First-principles data

Compound	Space group	Case	Theory	Remark	²⁹Si a_iso [MHz]	Axial spin-dipolar term b of the ²⁹Si A-tensor (A∥ = a_iso + 2b) [MHz]
4H-SiC	-	Al_Si–Ge_Si, 4H polytype, charge 0, spin 1/2, on the hexagonal site of Si and the hexagonal site of Si, about C1 symmetry, nucleus: Si with 4 C at 1.88 to 1.89 Å, 7.88 Å from the atom with the most spin	PBEsol on HSE06 geometries	probably depends on the cell's size; rough, as it's sensitive to the k-mesh; the isotropic part lacks core polarization	6.12	-1.53
diamond cubic Si	Fd-3m	vacancy of Si next to interstitial Li, charge +1, spin 1, about C3v symmetry, nucleus: Si with 4 Si at 2.36 to 2.37 Å, 3.69 Å from the atom with the most spin, mean of 3 alike	PBEsol on HSE06 geometries	the isotropic part lacks core polarization	-8.89	-2.11